Calculated properties

## Ba8Pt5 (space group Amm2)
r²SCAN results
calculated band gap: 0.00 eV

## Tl2CoI4 (space group P21/m)
r2SCAN+U+rVV10 results
calculated band gap: 2.22 eV

## tetragonal Mn4N3 (space group I4/mmm)
HSE06 results
calculated band gap: 0.00 eV

## monoclinic YI2Cl (space group C2/m)
r2SCAN+rVV10 results
calculated band gap: 3.14 eV

## monoclinic Dy2HoIn3Te6 (space group C2/m)
r2SCAN+rVV10 results
remark: 4f levels left out
calculated band gap: 0.00 eV

## tetragonal FeNi9In2 (space group P4/mmm)
HSE06 results
calculated band gap: 0.00 eV

## triclinic C11H9Br3Cu2N2O2 (space group P-1)
HSE06 results
calculated band gap: 2.92 eV

## orthorhombic CaZn3Al2 (space group Cmcm)
r²SCAN results
calculated band gap: 0.00 eV